Computed values

| formula | space group | case | method | mean distance to the nearest neighbour [Å] | distance between the film's outermost nuclei [Å] | shortest distance between two atoms [Å] |
|---|---|---|---|---|---|---|
| TaAg | P4/nmm, no. 129 | (001) face, film thickness 6.0 Å | r2SCAN | 2.829 | 4.477 | 2.822 |